in-plane migration of the substitutional Ti plus Rh-site vacancy pair along the Σ3 (112)[1-10] symmetric tilt boundary of RhAl with the CsCl structure was studied in GGA-PBEsol (remark: not checked against measurements; not relaxed in its magnetic state), where its segregation energy of the defect from the RhAl lattice interior (negative = trapped at the boundary) equals -0.90 eV.